First-principles data

r2SCAN ΔSCF predicts that an O atom (neighbours Ga at 1.81 Å (which has 4 O), In at 2.06 Å (5 O), In at 2.11 Å (6 O); 2.13 Å from the defect) at an O vacancy (charge +2; the missing O was bonded to 1 In, 1 Ga and 1 Zn; nearest metals Ga at 2.4 Å, In at 2.5 Å, Zn at 2.6 Å, Ga at 2.8 Å and Zn at 3.3 Å) in InGaZnO₄ in a low-density amorphous state at 5.24 g/cm³ (remark: not checked against measurements; a learned potential made the glass; without the cell's charged background, about 0.2 eV higher per unit of positive charge) has a core-level O 1s binding-energy shift (relative to its element's mean in the defect-free film) of 0.63 eV.
HSE predicts that Al_Si-C_N in β-Si₃N₄ (in its lowest form at each charge) (remark: the pair may not be bound; the supercell may bias an open shell's anisotropy; not checked against measurements) has a change in formation energy at a hydrostatic volume change of -1.5% (charge -1, Fermi level at the valence band top) of 204 meV, a change in formation energy at a hydrostatic volume change of +1.5% (charge -1, Fermi level at the valence band top) of -203 meV, a change in formation energy at -2% biaxial strain in the (001) plane (charge -1, Fermi level at the valence band top) of 324 meV, a change in formation energy at +2% biaxial strain in the (001) plane (charge -1, Fermi level at the valence band top) of -340 meV, a change in formation energy at -1% strain under uniaxial stress along [100] in the most favourable orientation (charge -1, Fermi level at the valence band top) of 29 meV and a change in formation energy at +1% strain under uniaxial stress along [100] in the most favourable orientation (charge -1, Fermi level at the valence band top) of -62 meV.
HSE gives Se on Ge's site in diamond-cubic Ge (space group Fd-3m) (in its lowest form at each charge) a change in formation energy at a hydrostatic volume change of -1.5% (charge +2, Fermi level at the valence band top) of 64 meV, a change in formation energy at a hydrostatic volume change of +1.5% (charge +2, Fermi level at the valence band top) of -62 meV, a change in formation energy at -2% biaxial strain in the (001) plane (charge +2, Fermi level at the valence band top) of 300 meV, a change in formation energy at +2% biaxial strain in the (001) plane (charge +2, Fermi level at the valence band top) of 235 meV, a change in formation energy at -1% strain under uniaxial stress along [110] (charge +2, Fermi level at the valence band top) of 161 meV and a change in formation energy at +1% strain under uniaxial stress along [110] (charge +2, Fermi level at the valence band top) of 59 meV.
HSE gives interstitial Mo in ZrSiO4 (space group I41/amd) (in the lowest form on its migration path) (remark: the supercell may bias an open shell's anisotropy; not checked against measurements) a lowest principal value of the elastic dipole (positive if it expands the crystal) (charge +2, Fermi level at the valence band top) of 12.5 eV, a middle principal value of the elastic dipole (positive if it expands the crystal) (charge +2, Fermi level at the valence band top) of 12.7 eV and a highest principal value of the elastic dipole (positive if it expands the crystal) (charge +2, Fermi level at the valence band top) of 25.4 eV.